{"formula": "MgZn2S2Te(100) surface", "sg": "Imm2, #44", "case": "film thickness 4.0 Å", "xc": "DFT (LDA)", "remark": "doubtful: it includes the strain energy of another functional's geometry", "surface energy σ [J/m²]": 0.47}
{"formula": "Hf5Zr3N8O4", "sg": "Imm2, #44", "xc": "DFT-PBEsol", "remark": "doubtful: it relaxed to a cell whose proportions differ from the given one's by over 8%", "average high-frequency dielectric constant": 5.650, "zero-frequency electronic refractive index (directional average)": 2.377}
{"formula": "Ru2BiO6", "sg": "P-31m, #162", "case": "Bi_i⁰, 27-atom host supercell, chemical potentials taken from the elemental phases", "xc": "DFT-PBEsol", "energy of formation [eV]": 1.60}
{"formula": "Mn2PtGe", "sg": "P4/mmm, #123", "case": "In_Ge, 1 in every 8 substituted", "xc": "DFT-r2SCAN", "unit-cell parameter a [Å]": 3.952, "cell length c [Å]": 3.868, "⟨d⟩ from the doped site to its 12 NNs [Å]": 2.832, "relative change in volume per atom [%]": 1.107}
{"formula": "Fe8Al2Si(100) surface", "sg": "C2/m, #12", "case": "film thickness 5.0 Å", "xc": "DFT-r2SCAN", "electron work function [eV]": 4.05}
{"formula": "YIr2P2(100) surface", "sg": "P4/nmm, #129", "case": "film thickness 4.1 Å", "xc": "DFT-r2SCAN", "surface energy σ [J/m²]": 1.42}
{"formula": "orthorhombic MnAl6", "case": "In_Al (site 1 of 3), 1 in every 24 substituted", "xc": "DFT-r2SCAN", "D(E) averaged from about 0.4 eV below to about 0.4 eV above EF [states/eV per atom]": 0.319}
{"formula": "Ba2LuBiO6", "sg": "C2/m, #12", "case": "Ge_Bi, 1 in every 4 substituted", "xc": "DFT-r2SCAN", "unit-cell parameter a [Å]": 10.35, "unit-cell edge length b [Å]": 5.973, "cell length c [Å]": 5.998, "⟨d⟩ from the doped site to its 6 NNs [Å]": 1.945, "relative change in volume per atom [%]": -2.461}
{"formula": "Ca2PdIn", "sg": "P4/mmm", "case": "Pb substituting for In, 1 in 8", "xc": "DFT-r2SCAN", "relative change in volume per atom [%]": 0.293}
{"formula": "Zr4NO", "sg": "I41md", "case": "(110) surface, 8.0 Å film", "xc": "DFT-r2SCAN", "D(E) averaged from about 0.2 eV below to about 0.2 eV above EF [states/eV per atom]": 1.098}
{"formula": "ZrTiGe2O8", "sg": "P2, #3", "case": "V_O⁰ (next to 1 Ge and 1 Ti), simulation box of 24 atoms", "xc": "DD-r2SCANH", "computed largest gap near EF [eV]": 2.941, "computed HOMO-LUMO gap [eV]": 2.941}
{"formula": "Y3AgAl3Ge2", "sg": "P-62m", "case": "(10-10) surface, 12.1 Å film", "xc": "DFT-r2SCAN", "surface energy σ [J/m²]": 1.12}
{"formula": "Mo3S2Se4", "sg": "Cm, #8", "case": "atomically thin sheet, 2-layer stack", "xc": "HSE06+D3(BJ)", "computed lowest direct band-gap energy E_dir [eV]": 1.609, "harmonic average of the effective mass of holes over crystal directions [mₑ]": 1.096}
{"formula": "Co2PdNi(11-20) surface", "sg": "P-6m2, #187", "case": "film thickness 5.1 Å", "xc": "DFT-HSE06", "computed band-gap energy [eV]": 0.00}
{"formula": "PbCdSn2Te4", "sg": "P2/m", "case": "neutral Pb vacancy, 32-atom cell, from the pure elements", "xc": "r2SCAN+rVV10+SOC", "remark": "doubtful: it includes the strain energy of another functional's geometry", "energy of formation [eV]": 1.20}
{"formula": "Mg2RhAl3", "sg": "P63/mmc, #194", "xc": "DFT-r2SCAN", "unit-cell parameter a [Å]": 5.246, "cell length c [Å]": 8.398}
{"formula": "Ir3Cu", "sg": "C2/m, #12", "case": "V_Cu⁰, Ir-rich environment, 36 atoms per supercell", "xc": "DFT-HSE06", "remark": "doubtful: it includes the strain energy of another functional's geometry", "energy of formation [eV]": 1.86}
{"formula": "NpCl3 (neptunium(III) chloride)", "sg": "P63/m, #176", "case": "(0001) surface, film thickness 6.3 Å", "xc": "DFT-HSE06", "net magnetization [μB per atom]": 1.00}
{"formula": "La2PtGa", "sg": "P21/m", "case": "(100) surface, 17.1 Å film", "xc": "DFT-r2SCAN", "electron work function [eV]": 3.16}
{"formula": "BaCu2Ga5(010) surface", "sg": "Immm, #71", "case": "film thickness 17.7 Å", "xc": "DFT-HSE06", "electron work function [eV]": 4.00}
{"formula": "HfZr3WC5", "sg": "R3m, #160", "xc": "DFT-r2SCAN", "unit-cell parameter a [Å]": 3.263, "cell length c [Å]": 40.03}
{"formula": "Zr5P2Se4", "sg": "C2/m, #12", "case": "Pb_Zr (site 1 of 3), 1 in every 15 substituted", "xc": "r2SCAN+SOC", "remark": "doubtful: it includes the strain energy of another functional's geometry", "substitutional energy [eV]": 3.52}
{"formula": "Ti2WCu", "sg": "P4/mmm, #123", "xc": "vdW-DF2", "remark": "doubtful: it includes the strain energy of another functional's geometry", "ΔEf [eV atom⁻¹]": -0.04}
{"formula": "Al5N3O3", "sg": "Pmm2, #25", "case": "P_O (2-fold site), 1 in every 12 substituted", "xc": "DFT-PBEsol", "total magnetic moment per cell [μB]": 1, "maximum local spin moment [μB]": 0.404}
{"formula": "NbMoSn2S8", "sg": "Pmm2, #25", "case": "Nb_Sn⁰ (site 2 of 2), simulation box of 24 atoms", "xc": "r2SCAN+rVV10", "D(E) averaged from about 0.4 eV below to about 0.4 eV above EF [states/eV per atom]": 0.390}
{"formula": "AlB6N7", "sg": "C2, #5", "case": "Ga_B (site 3 of 3), 1 in every 24 substituted", "xc": "DFT-PBEsol", "remark": "doubtful: the cell isn't fully relaxed", "substitutional energy [eV]": 3.26}
{"formula": "Ga2AlSb3", "sg": "Cmc21", "xc": "DFT-HSE06", "computed lowest direct band-gap energy E_dir [eV]": 0.991}
{"formula": "Ti5WCo4", "sg": "P4/mmm", "case": "(110) surface, 8.5 Å film", "xc": "DFT-HSE06", "remark": "doubtful: it includes the strain energy of another functional's geometry", "surface energy σ [J/m²]": 2.09}
{"formula": "FeGa4In", "sg": "I4/mcm, #140", "xc": "DFT-PBEsol", "mean atomic volume [Å^3/atom]": 17.1}
{"formula": "Ca2Pt2Cd", "case": "film, in (010) orientation,, approximately 9 Å thick, with Ni on the outermost Pt sites", "xc": "DFT-r2SCAN", "computed band-gap energy [eV]": 0.00}
{"formula": "MgSc4C2S(11-20) surface", "sg": "P-6m2, #187", "case": "film thickness 8.4 Å", "xc": "DFT (LDA)", "D(E) averaged from about 0.2 eV below to about 0.2 eV above EF [states/eV per atom]": 0.545}
{"formula": "CsAuSe2S(001) surface", "sg": "C2/c, #15", "case": "film thickness 3.5 Å", "xc": "MS0", "VBM depth below vacuum [eV]": 4.98}